Simulation summary

At the MS2 level, orthorhombic HfTa2SiGe (space group Pmc21, no. 26) (remark: doubtful: it includes the strain energy of another functional's geometry) shows a formation energy referenced to the P4/mbm phases of HfTa2Si2 and HfTa2Ge2 of 1.156 meV/atom.